cubic AlSb, (110) face, film 17.4 angstroms in thickness by SevenNet-l3i5+D3(BJ) (machine-learned potential) => surface energy 0.7 J/m2
Ga2SeS, two-dimensional crystal by DFT (PBEsol) => mean distance to the nearest neighbour 2.387 Å, height between the outermost atoms 4.887 Å, lattice constant a 3.674 Å, lattice constant b 19.05 Å, mean distance from Ga to its 4 nearest neighbours 2.417 Å
AuIn2Sn2 [Fmm2] by DFT (PBEsol) => lattice constant a 4.641 Å, lattice constant b 4.743 Å, lattice constant c 21.74 Å, density 9.217 g/cm³, mean distance to the nearest neighbour 3.097 Å, shortest distance between two atoms 2.936 Å
1T-SnSe2 [P-3m1] by HSE06@PBE => computed band gap 0.9 eV; vs observed: band gap = 1.0 eV (n-type)
hexagonal Rb3Sb [P63/mmc], (0001) surface, 16.7 Å film by revPBE+D3(BJ) => electron affinity 1.6 eV; vs observed: Rb3Sb (cubic): electron affinity = 1.2 eV (p-type photocathode)
rhombohedral GeSi3 [R3m], neutral Si monovacancy (next to 4 Si), in-plane biaxial strain of +1.5%, (0001) orientation (pseudocubic {111}), 28-atom simulation cell by DFT (PBEsol) => computed widest gap near the Fermi level 0.374 eV, computed gap between filled and empty levels 0.000 eV
rhombohedral B2NP [R3m], (11-20) face, film 10.2 angstroms in thickness by revPBE (remark: doubtful: it includes the strain energy of another functional's geometry) => surface energy 0.3 J/m2
monoclinic Sn2Si3GeN8 [Pm], neutral N monovacancy (site 3 of 8), supercell of 28 atoms by r2SCAN+D3(BJ)-ATM (remark: doubtful) => net spin moment of the cell 0.500 μB, largest spin moment on one atom 0.057 μB
orthorhombic CsSrBr3 (cesium strontium bromide) [Pnma], (001) face, film 8.1 angstroms in thickness by HSE06@PBE => computed band gap 5.3 eV
orthorhombic WNbO4 (tungsten niobium oxide) [Cmmm], (010) face, film 3.5 angstroms in thickness by DFT (PBE) => work function 5.0 eV
MAX-phase Mo2GaC, W atom occupying a Mo lattice site, dopant: W, 25% by MS2 => density of states within about 0.4 eV of the Fermi level 0.575 states/eV per atom
α-LaC2, (001) face, film 16.3 angstroms in thickness by r2SCAN meta-GGA => computed band gap 0.0 eV; vs observed: bulk LaC2 (tI6 (CaC2 type), I4/mmm): band gap = 0 eV (a metal, no gap)
trigonal FeI2 (iron iodide) [P-3m1], neutral H interstitial defect, supercell of 27 atoms by rVV10 => density of states within about 0.4 eV of the Fermi level 0.896 states/eV per atom, spin polarisation near the Fermi level -82.66 %, net spin moment of the cell 35 μB, largest spin moment on one atom 3.396 μB
orthorhombic InGaSb2 (indium gallium antimonide) [Pmn2_1], (100) face, film 4.4 angstroms in thickness by DFT (PBEsol) => computed band gap 1.3 eV; vs observed: bulk Ga0.5In0.5Sb (alloy, F-43m): band gap = 0.34 eV
tetragonal Zn2SSe [P-4m2], neutral Se monovacancy, supercell of 32 atoms by HSE06@PBE => computed widest gap near the Fermi level 2.653 eV, computed gap between filled and empty levels 2.653 eV
rhombohedral ZrSiC2 [R3m], (11-20) face, film 6.6 angstroms in thickness by DFT-LDA => ionization energy 3.9 eV
rhombohedral Ni2O3 (nickel oxide) [R-3c], (0001) face, film 4.4 angstroms in thickness by r2SCAN meta-GGA => electron affinity 4.8 eV
ZnCd3Se4O12 [P-1] by r2SCAN meta-GGA (remark: doubtful: it includes the strain energy of another functional's geometry) => energy of formation -1.1 eV/atom
HfSSe [P-3m1], sheet, 2 layers by DFT (PBE) (remark: doubtful) => electron affinity 5.2 eV
GeSiO4 [C2/m], (100) surface, 4.4 Å film by DFT (PBEsol) => surface energy 1.9 J/m2
zinc-blende GaN [F-43m], (110) surface, 4.8 Å film by DFT (PBEsol) => electron affinity 4.3 eV; vs observed: GaN (P63mc): electron affinity = 4.1 eV
Sb2SeTe2 [R-3m], sheet, 3 layers by HSE06 hybrid DFT (remark: doubtful) => ionization energy 4.8 eV
rhombohedral GaAlP2 (gallium aluminum phosphide) [R3m], neutral O interstitial defect, 28-atom cell, chemical potentials of the pure elements by PBEsol+D3(BJ) (remark: doubtful: it includes the strain energy of another functional's geometry) => defect formation energy -2.1 eV
orthorhombic PdNiGaAs (palladium nickel gallium arsenide) [Pmn2_1], (100) face, film 3.5 angstroms in thickness by DFT (PBEsol) => work function 4.5 eV
rhombohedral BiSbSeTe2 [R3m] by PBE+D3(BJ) => volume 31 Å³/atom
trigonal Ga4TeSe3 [P3m1], neutral Ga monovacancy (site 1 of 4), 32-atom cell, chemical potentials of the pure elements by MACE-MPA-0 (machine-learned potential) (remark: doubtful: it includes the strain energy of another functional's geometry) => defect formation energy 2.1 eV
Y3LuAl2O9 [P31m] by MACE-MPA-0 (machine-learned potential) (remark: doubtful: the cell and its end members may not have kept one structure) => energy of mixing from YLuO3 and YAlO3 in the P3m1 structure -56.67 meV/atom
rhombohedral ZnCd3TeSe3 [R3m] by HSE06 hybrid DFT => computed band gap 1.7 eV
trigonal In2GaN3 (indium gallium nitride) [P3m1], Sn atom occupying an In lattice site (site 4 of 4), 1 out of 12 by PET-OMat-S (machine-learned potential) => substitution energy 0.2 eV
monoclinic PbCdHgSeTe2 [Cm] by LAK (remark: doubtful: it includes the strain energy of another functional's geometry) => energy of mixing from PbCd2SeTe2 and PbHg2SeTe2 in the Cm structure 1.099 meV/atom
tetragonal WSi2 by DFT-LDA => lattice constant a 3.185 Å, lattice constant c 7.772 Å; vs observed: a = 3.213, c = 7.887 Å (C11b)
rock-salt ScN [Fm-3m], neutral Sc vacancy, 32-atom cell by r2SCAN meta-GGA (remark: doubtful: the moment doesn't fit the electron count, so bands are partly filled on this k-mesh) => net spin moment of the cell 1.682 μB, largest spin moment on one atom 0.195 μB